## ScHfAg4 (space group P4/mmm, no. 123)
r2SCAN results
phonon-limited in-plane resistivity ρ_ab at 300 K: 26.31 μΩ·cm
ρ_ph(300 K) along c: 93.75 μΩ·cm
e-ph coupling constant: 0.344
300 K electron mean free path: 9.383 nm